Calculated properties

Calculations on a Li interstitial (Liᵢ) in α-GaN with the study of a defect (r2SCAN, against HSE06's band edges) yield a ΔHf of the defect at EF = E_VBM + Eg/2 in its most favorable growth limit of 0.82 eV and an interstitial formation energy at mid-gap (elemental reference) of 0.28 eV.